At the HSE06-D3(BJ)//r2SCAN+rVV10 with a CCSD(T) cluster correction level, the etch step (*O)2Si(OH)2 + HF(g) → (*O)SiF(OH)2 + *OH (HF breaking the Si-O back bond; once the site has reacted with 1 H2O) on single-silanol-terminated (101) surface of α-cristobalite SiO₂ with a hydroxyl density of 4.9 nm⁻² (1.63 nm² cell) (remark: not checked against measurements) shows an adsorption energy before reaction (negative if bound) of -0.58 eV and a reaction energy (from the separated reactants to the product) of -0.35 eV.
At the r2SCAN+rVV10 level, the reaction SiH4(g) + Cl* → H* + SiH3Cl(g) (exchange with a surface group; the two bonds swap partners) at a surface Si atom that is rebonded to a step on Cl-terminated Si(001)-(2×1) stepped surface whose SB step edges are rebonded (4.73 nm² cell) (remark: not checked against measurements) shows an adsorption energy before reaction (negative if bound) of -0.26 eV, a reaction energy (from the separated reactants to the separated products) of -0.02 eV, a reaction energy (from the separated reactants to the adsorbed products, before desorption) of -0.07 eV and a desorption energy of the gaseous product of 0.05 eV.